DFT results

r2SCAN on PBEsol geometries gives Si lattice sites left vacant at random in CoSi (P213) (3.1 per 100 lattice sites, or 6% of the Si sites, begun with parallel moments) (remark: this functional tends to overestimate metals' moments) a mean size of an atom's magnetic moment of 0.20 μB and a largest size of an atom's magnetic moment of 1.36 μB.